Simulation summary

| Compound | Symmetry | Case | Functional | Remark | Result |
|---|---|---|---|---|---|
| bare Mo(110) surface | - | band of the S-C stretch of CH2 bonded to C and S (one mode per cell) at the reacting site after the step EtSH → SEt* + H* (EtSH dissociates at a bond to H), 1.1 nm² cell | r²SCAN+rVV10 | the product may have lower forms | average length of the stretching bonds 1.849 Å; k∥ (Cartesian, interatomic, along the bond) 7.3 eV/Å² |
| bare Ir(111) surface | - | gain peak (mostly the umbrella of CH3 bonded to Si) in the infrared difference spectrum (after less before, reacting groups only, field normal to the surface, 20 cm-1 line width) of the step SiMe3* → SiMe2* + Me* (earlier: SiMe3(NMe2) dissociates at its bond to NMe2), 1.0 nm² cell | r²SCAN+rVV10 | not checked against measurements; the product may have lower forms | integrated absorption intensity A gained per cell, as for one IR line of equal height 4.2 km/mol |
| NbSi2 (niobium disilicide) | P6222 | isolated [2-1-10] nanowire with a diameter of 0.59 nm, made, 9 atoms per repeat, as Nb3Si6, 300 K, current along the wire | RPBE on rescaled r²SCAN geometries | not checked against measurements; partly reconstructed from the ideal cut; functionals differ widely on its moments | ballistic conductance Gb 2.78 G₀; specific ballistic conductance Gb/A 0.774 ×10¹⁵ S/m²; ballistic conductance per unit area normalised by its bulk value 2.19; (σ/τ)/(σ/τ)_bulk at equal constant τ 1.88 |
| a-In-Zn-O (cation ratio In:Zn = 1:2) | - | Zn atom (with a share of the trapped electrons; neighbours O at 1.93 and 1.97 Å; nearest metal Zn at 2.47 Å; 1.83 Å from the defect) at an O vacancy (charge 0; the missing O was bonded to 5 Zn; nearest metals Zn at 1.7 Å, Zn at 1.8 Å, Zn at 2.0 Å, Zn at 2.1 Å and Zn at 2.5 Å) | r2SCAN | not checked against measurements; a learned potential made the glass; it may ionize in a larger cell; with the core hole its sign may differ | Zn 1s BE shift (initial state only) vs. mean Zn BE of the defect-free film 1.04 eV; initial-state ΔBE(Zn 1s) vs. the same atom without the defect 0.29 eV |